First-principles data

| compound | space group | functional | magnetic moment [μB/atom] |
|---|---|---|---|
| GeTe₂ | I4̄2d | r2SCAN | 0.00 |
| ZnBe2Te3 | Cc | HSE06 | 0.00 |